Simulation summary

| Compound | Symmetry | Case | Method | Remark | Result | lab value |
|---|---|---|---|---|---|---|
| AlCl3 | C2/m | freestanding sheet, 1 layer | HSE06@PBE | - | ionization energy 8.9 eV | - |
| NiCu<sub>5</sub>O<sub>8</sub> | R-3m | - | DFT (PBE) | - | volume 10 Å³/atom | - |
| Zr4TiC5 | C2/m | (100) surface, 9.5 Å film | r2SCAN meta-GGA | doubtful: it includes the strain energy of another functional's geometry | surface energy 3.8 J/m2 | - |
| MoCoNiCu | I-4m2 | (100) surface, 7.2 Å film | DFT (PBE) | - | density of states within about 0.2 eV of the Fermi level 1.042 states/eV per atom | - |
| HfZrSn2S8 | Pm | sheet, 2 layers | HSE06@PBE | - | ionization energy 7.2 eV | - |
| PbBr2 | Cmce | sheet, 2 layers | HSE06@PBE | - | electron affinity 4.0 eV | - |
| rock-salt NbC | - | - | DFT (PBE) | doubtful: it includes the strain energy of another functional's geometry | energy of formation -0.6 eV/atom | formation enthalpy = -33 kcal/mol (NaCl type, 298 K) |
| ordered In<sub>0.6</sub>Al<sub>0.4</sub>P (11-20) | R3m | thickness t = 8.1 Å | DFT (PBEsol) | - | surface energy 0.7 J/m2 | - |
| Cs2FI | R-3m | (11-20) surface, 7.2 Å film | DFT (PBE) | - | surface energy 0.1 J/m2 | - |
| ordered Sn<sub>0.5</sub>Si<sub>0.5</sub>C | P3m1 | V<sub>Si</sub><sup>×</sup> (site 1 of 3), 36 atoms per supercell, pure elements as reference | DFT (PBEsol) | - | defect formation energy 7.3 eV | - |
| AuInSb<sub>2</sub> (11-20) | P3m1 | thickness t = 6.4 Å | DFT (PBE) | - | computed smallest direct gap 0.271 eV | - |
| SnGe<sub>3</sub>Si<sub>2</sub>N<sub>8</sub> | Pm | V<sub>N</sub><sup>×</sup> (site 2 of 8), calculated in a cell of 28 atoms | PBE+D3(BJ) | doubtful | net spin moment of the cell 0.097 μB; largest spin moment on one atom 0.046 μB | - |
| Ga<sub>2</sub>InPAs<sub>2</sub> | Cm | - | r2SCAN meta-GGA | - | lattice constant a 7.043 Å; lattice constant b 12.15 Å; lattice constant c 4.058 Å | - |
| elpasolite Cs2NaYF6 | Fm-3m | - | DFT (PBE) | - | computed widest gap near the Fermi level 7.232 eV; computed gap between filled and empty levels 7.232 eV | - |
| Ti<sub>8</sub>C<sub>5</sub> | R-3m | V<sub>C</sub><sup>×</sup> (site 2 of 3), calculated in a cell of 26 atoms | r2SCAN meta-GGA | - | mean outward shift of the defect site's first shell of neighbours 0.057 Å; largest shift of a host atom 0.058 Å | - |
| ordered Si<sub>0.5</sub>Sn<sub>0.5</sub> | P1 | H<sub>i</sub><sup>×</sup>, calculated in a cell of 32 atoms | DFT (PBE) | - | density of states within about 0.4 eV of the Fermi level 0.127 states/eV per atom | - |